With r2SCAN+rVV10, we obtain for GaAl4Sb5 in R3m a cell volume per atom of 29 Å³ per atom.

With r2SCAN meta-GGA, we obtain for Ba5CdAl5 in P-6m2 a cell volume per atom of 33 Å³ per atom.